{"compound": "CH3CH(C)NCHC(ads) → CH3C(C)NCHC(ads) + H(ads) on the Ni(111) surface", "method": "rev-vdW-DF2", "remark": "this method missed its lab check", "activation barrier relative to the adsorbed reactant [eV]": 0.55}
{"compound": "gas-phase formation of TiClF3 and Al(CH3)2F from TiF4 and Al(CH3)2Cl via ligand exchange", "method": "collision-limit rate theory on ωB97M-V//ωB97X-D3(BJ)", "remark": "not checked against measurements; no saddle was found, and the real rate may be far lower", "log₁₀ of an upper limit to the reaction efficiency per collision at 100 °C in the high-pressure limit": -0.4, "log₁₀ of an upper limit to the reaction efficiency per collision at 200 °C in the high-pressure limit": -0.3, "log₁₀ of an upper limit to the reaction efficiency per collision at 300 °C in the high-pressure limit": -0.2, "log₁₀ of an upper limit to the reaction efficiency per collision at 400 °C in the high-pressure limit": -0.2}
{"compound": "product complex of the gas-phase protolysis Al(N(CH3)2)3 + HCl → Al(N(CH3)2)2Cl + HN(CH3)2", "system": "singlet", "method": "ωB97X-D3(BJ)", "d(H–N) for the bond formed by the reaction [Å]": 1.02, "Mayer bond order of the new H–N bond made by the reaction": 0.94}
{"compound": "CH3(ads) → CH2(ads) + H(ads) on Si-terminated TaSi2(10-12)", "method": "harmonic transition-state theory on rev-vdW-DF2", "remark": "this method missed its lab check on barriers", "decadic logarithm of the forward rate coefficient in s⁻¹ at 200 °C": 6.1, "decadic logarithm of the forward rate coefficient in s⁻¹ at 300 °C": 7.3, "decadic logarithm of the forward rate coefficient in s⁻¹ at 400 °C": 8.1}
{"compound": "CNH adsorbed on the Si-terminated C54 TiSi2(111) surface", "method": "RPBE//rev-vdW-DF2", "remark": "the same calculation in rev-vdW-DF2 missed its lab check; the surface itself rearranges", "ΔE_form with CH4, NH3 and H2 gases as the energy reference [eV]": 2.96}
{"compound": "gas-phase reaction Se(NEtMe)2 → Se(NHMe)(NEtMe) + C2H4", "method": "transition-state theory on CCSD(T)//PBE0-D3(BJ)", "remark": "not checked against measurements", "lg(k∞/s⁻¹) at T = 200 °C": -16.4, "lg(k∞/s⁻¹) at T = 300 °C": -11.2, "lg(k∞/s⁻¹) at T = 400 °C": -7.5}
{"compound": "elementary step SiH2SiH2_ad → 2 SiH2_ad on Si-terminated CoSi2(111)", "method": "rev-vdW-DF2", "remark": "this method missed its lab check; a bond is so stretched that an adsorbate may be little more than its pieces; no saddle was found on the path", "forward barrier on the proposed reaction coordinate, measured from the adsorbed reactant [eV]": 0.02}
{"compound": "isolated Na⁰–In⁰ atom pair", "system": "lowest electronic state found, head-on collision, by centre-of-mass energy", "method": "scalar-relativistic LDA", "remark": "not checked against measurements", "r_min at 1 eV [Å]": 2.101, "r_min at 3 eV [Å]": 1.871, "r_min at 10 eV [Å]": 1.539, "r_min at 30 eV [Å]": 1.258, "r_min at 100 eV [Å]": 0.987, "r_min at 300 eV [Å]": 0.739}
{"compound": "Hf(OMe)4 adsorbed on Si(100)-(2×1), with one OH and one H on each dimer, and every OH on the same side of the row", "system": "coverage 0.85 per nm², intact", "method": "r²SCAN+rVV10", "q_ads (Bader, net) [e]": 0.00, "vacuum level shift upon adsorption [eV]": -0.39}
{"compound": "amorphous Ga-Zn-O with Ga:Zn = 2:1", "system": "Zn atom (bonded to 4 O; 3.81 Å from the defect) at an O vacancy holding two H (charge 0; as two H on metals; the missing O was bonded to 3 Ga; nearest metals Ga at 1.6 Å, Ga at 2.2 Å, Ga at 3.1 Å, Zn at 3.2 Å and Ga at 3.3 Å)", "method": "r2SCAN meta-GGA", "remark": "such values missed their lab check; a learned potential made the glass", "⁶⁷Zn quadrupole coupling constant (C_Q) [MHz]": 21.8, "η_Q": 0.29}
{"compound": "wurtzite GaN", "system": "(v_{N}–H_{i}) defect complex, charge +1, spin 1/2, about Cs symmetry, nucleus: Ga with 1 H at 1.79 Å and 3 N at 1.90 to 1.93 Å, 3.43 Å from the atom with the most spin", "method": "r²SCAN on HSE06 geometries", "remark": "this charge is never the stable one", "⁶⁹Ga quadrupolar coupling constant C_Q [MHz]": 53.4, "integrated spin magnetization in the atom's Voronoi volume [electrons]": 0.009}
{"compound": "SiH3OH(ads) → SiH3(ads) + OH(ads) on Mo(110)", "method": "RPBE//rev-vdW-DF2", "remark": "not checked against measurements", "ΔE of reaction with adsorbates at infinite separation [eV]": -0.07}